First-principles data

Formula	Symmetry	Case	Method	Calculated EP at the smallest direct gap [eV]
Cr3TiO6	P1	gap: HSE06, wavelength: 589, thickness: 500	r2SCAN+U	0.05
HfTi2N3Br3	Pmmn	gap: HSE06, wavelength: 589, thickness: 500	r2SCAN+D3	0.00